{"formula": "hafnia (HfO2)", "sg": "Pca2_1", "case": "complex formed by a native O interstitial and Ti on the Hf site, charge +1, spin 1/2, about C1 symmetry, nucleus: O with 3 Hf at 2.05 to 2.13 Å and 1 Ti at 2.70 Å, 2.52 Å from the atom with the most spin", "xc": "DD-PBE0 on HSE06 geometries", "remark": "this charge is never the stable one; the electron may be partly the host's own", "isotropic ¹⁷O hyperfine coupling a [MHz]": -7.65, "axial ¹⁷O hyperfine coupling b (A∥ = a + 2b) [MHz]": -4.42, "quadrupole coupling eQVzz/h of ¹⁷O [MHz]": -0.95, "net spin on the atom (in its Voronoi cell) [electrons]": 0.024}
{"formula": "α-Al2O3", "sg": "R-3c", "case": "F on O's site next to Mg on Al's site, charge -1, spin 1/2, about C1 symmetry, nucleus: O with 4 Al at 1.85 to 1.98 Å, 1.87 Å from the atom with the most spin", "xc": "DD-PBE0 on HSE06 geometries", "remark": "this charge is never the stable one", "isotropic ¹⁷O hyperfine coupling a [MHz]": -97.9, "axial ¹⁷O hyperfine coupling b (A∥ = a + 2b) [MHz]": -5.25, "quadrupole coupling eQVzz/h of ¹⁷O [MHz]": 2.20, "net spin on the atom (in its Voronoi cell) [electrons]": 0.062}
{"formula": "HfZrO4", "sg": "Pc", "case": "Al on Zr's site next to W on Hf's site, polar orthorhombic phase, Hf and Zr in alternate (001) planes, charge -2, spin 3/2, about C1 symmetry, nucleus: O with 1 Hf at 2.10 Å, 1 W at 2.10 Å and 1 Zr at 2.11 Å, 2.1 Å from the atom with the most spin", "xc": "PBEsol on HSE06 geometries", "isotropic ¹⁷O hyperfine coupling a [MHz]": 1.99, "axial ¹⁷O hyperfine coupling b (A∥ = a + 2b) [MHz]": 1.30, "net spin on the atom (in its Voronoi cell) [electrons]": 0.092}
{"formula": "baddeleyite (zirconium dioxide)", "case": "complex formed by Nb on the Zr site and Cl on the O site, charge -1, spin 1/2, on the O site with 3 Zr at a mean 2.09 Å, about C1 symmetry, nucleus: O with 3 Zr at 2.12 to 2.18 Å and 1 Nb at 2.20 Å, 2.2 Å from the atom with the most spin", "xc": "HSE06", "isotropic ¹⁷O hyperfine coupling a [MHz]": -0.99, "axial ¹⁷O hyperfine coupling b (A∥ = a + 2b) [MHz]": -4.79, "quadrupole coupling eQVzz/h of ¹⁷O [MHz]": -0.53, "field-gradient asymmetry η": 0.68, "net spin on the atom (in its Voronoi cell) [electrons]": 0.042, "net p spin on the atom (in its PAW sphere) [electrons]": 0.015}